Computed values

GAM gives As2OPb4 in I4mm, tetragonal an E_f of -0.1 eV atom⁻¹.
r²SCAN gives silver aluminium selenide in P-4m2, tetragonal (+3% biaxial strain in (001), no Poisson relaxation) a median photon energy hν for optical transitions of 5.635 eV, an E_strain of 16.22 meV atom⁻¹ and an average in-plane stress (σ_xx + σ_yy)/2 (tensile > 0) of 3.354 GPa.